According to GFN1-xTB (tight binding), ordered WS$_{1.5}$Se$_{0.5}$ [P2$_{1}$/m] (remark: doubtful: it relaxed to a cell whose proportions differ from the given one's by over 8%) has an E − E(Pmm2 ordering) of 5.084 meV per atom.